Calculated properties

r2SCAN+SOC gives a V_La[0] center in La2Pd4InSi3 in P-4m2 (supercell size: 30 atoms) a D(E) averaged from about 0.4 eV below to about 0.4 eV above EF of 0.517 states/eV per atom. optB86b-vdW predicts that a (10-10) slab of MgZrSb2 in P-3m1 (t_film = 14.1 Å) has a D(E) averaged from about 0.2 eV below to about 0.2 eV above EF of 0.354 states/eV per atom. optB88-vdW gives Hf2TaSnS8 in P3m1 a D(E) averaged from about 0.4 eV below to about 0.4 eV above EF of 0.203 states/eV per atom. PBEsol predicts that Sb substituting for Te in Ca2TeCl2 in P-3m1 (1 in 6) (remark: doubtful: the moment doesn't fit the electron count, so bands are partly filled on this k-mesh) has a theoretical largest energy gap near the Fermi level of 1.692 eV and a theoretical occupied-unoccupied gap of 0.000 eV. HSE06 predicts that a P_O center (next to 2 Bi) in Bi6MoO12 in R-3 (1 out of 24) has a cell parameter a of 10.69 Å, a c-axis lattice parameter of 9.657 Å and a doped-site bond distance d_avg, averaged over the 2 nearest neighbours of 2.619 Å. PBEsol+DMFT gives a (0001) slab of Fe4Ni in R-3m (t_film = 10.0 Å) a theoretical electronic band gap of 0.00 eV. r2SCAN+rVV10 gives a Co_Ru center in LaYRuPd in F-43m (1 out of 8) an energy of substitution of 0.80 eV. r2SCAN gives SnTiF6 in C2/c a cell parameter a of 9.757 Å, a cell length b of 5.016 Å and a c-axis lattice parameter of 9.918 Å. HSE06 predicts that a Pt_Y[0] center in SrYPt2P2 in P-3m1 (supercell size: 24 atoms, reference: pure elements) (remark: doubtful: it includes the strain energy of another functional's geometry) has a defect formation energy of 4.95 eV. TASK gives a V_In[0] center (next to 1 As and 3 P) in ordered InP0.75As0.25 in I212121 (supercell size: 32 atoms) a theoretical largest energy gap near the Fermi level of 1.362 eV and a theoretical occupied-unoccupied gap of 0.000 eV. HSE06 gives TaNbCr2Mo8 in C2/m a speed of sound (longitudinal, polycrystalline) of 6.347 km/s, a S-wave velocity of the polycrystalline material of 3.358 km/s and a θD from the mean sound velocity of 451.9 K. SOGGA gives a V_Fe[0] center (site 2 of 2) in YFe6Ga6 in Immm (supercell size: 26 atoms, reference: pure elements) (remark: doubtful: it includes the strain energy of another functional's geometry) a defect formation energy of 2.07 eV. HSE06 predicts that a (001) slab of Pb2PdCl6 in P21/c (t_film = 8.1 Å) has a mean nearest-neighbour distance of 2.465 Å, a z_max − z_min of the slab's atomic positions of 6.970 Å and a minimum atomic pair distance r_min of 2.302 Å. BEEF-vdW gives a (0001) slab of MgNi2Cu3 in R-3m (t_film = 6.3 Å) (remark: doubtful) a D(E) averaged from about 0.2 eV below to about 0.2 eV above EF of 0.585 states/eV per atom. MACE-MPA-0 (machine-learned potential) gives Ti4Rh5Al in P4/mmm a formation energy from the elements of -0.83 eV/atom. HSE06 predicts that a (100) slab of TaMo6 in I4/mmm (t_film = 6.3 Å) (remark: doubtful: the cells may differ in a second way, such as a distortion that only some of them made, so their differences needn't come from the stated change) has a work function of 3.82 eV.